First-principles data

r2SCAN meta-GGA gives PtAgIr₆ [P4/mmm] a crystallographic density Dx of 20.64 g/cm^3, a mean nearest-neighbor separation of 2.725 Å, an a-axis lattice constant of 3.891 Å, a lattice parameter c of 7.738 Å and a ⟨d⟩ from the Ir site to its 12 NNs of 2.746 Å.
r2SCAN meta-GGA gives HfZrC₂ [P3m1] a crystallographic density Dx of 9.561 g/cm^3, a mean nearest-neighbor separation of 2.330 Å, an a-axis lattice constant of 3.310 Å and a lattice parameter c of 21.51 Å.
r2SCAN meta-GGA predicts that PtAl₃ [P6₃/mmc] has a crystallographic density Dx of 7.290 g/cm^3, a mean nearest-neighbor separation of 2.510 Å, an a-axis lattice constant of 4.364 Å, a lattice parameter c of 7.625 Å and a ⟨d⟩ from the Pt site to its 11 NNs of 2.691 Å.
GGA-PBEsol predicts that K₂Rb₂TeSe [Imma] has a crystallographic density Dx of 2.937 g/cm^3, a mean nearest-neighbor separation of 3.413 Å, an a-axis lattice constant of 8.029 Å, a b lattice parameter of 8.033 Å, a lattice parameter c of 15.98 Å and a ⟨d⟩ from the K site to its 10 NNs of 3.773 Å.